{"compound": "La4Pt3Si", "space_group": "Pmm2", "method": "r2SCAN meta-GGA", "Si-site V_zz [×10²¹ V/m²]": -2.59, "EFG asymmetry parameter η at the Si site": 0.38}
{"compound": "LaPtIn2", "space_group": "Cmcm", "method": "r2SCAN meta-GGA", "La-site V_zz [×10²¹ V/m²]": 12.7, "EFG asymmetry parameter η at the La site": 0.57, "absolute value of eQV_zz/h at the lanthanum nucleus [MHz]": 63.1, "highest nuclear quadrupole resonance frequency of lanthanum [MHz]": 13.1, "In-site V_zz [×10²¹ V/m²]": 8.48, "EFG asymmetry parameter η at the In site": 0.17}
{"compound": "RbAgScBr5", "space_group": "C2/c", "method": "r²SCAN+rVV10", "Rb-site V_zz [×10²¹ V/m²]": -3.31, "EFG asymmetry parameter η at the Rb site": 0.73, "absolute value of eQV_zz/h at the rubidium nucleus [MHz]": 10.7, "highest nuclear quadrupole resonance frequency of rubidium [MHz]": 5.79, "Ag-site V_zz [×10²¹ V/m²]": 4.48, "EFG asymmetry parameter η at the Ag site": 0.77}
{"compound": "SrTiNi2", "space_group": "P4/mmm", "method": "r2SCAN meta-GGA", "Sr-site V_zz [×10²¹ V/m²]": -15.2, "EFG asymmetry parameter η at the Sr site": 0.00, "absolute value of eQV_zz/h at the strontium nucleus [MHz]": 112, "highest nuclear quadrupole resonance frequency of strontium [MHz]": 18.7, "Ti-site V_zz [×10²¹ V/m²]": 4.11, "EFG asymmetry parameter η at the Ti site": 0.00}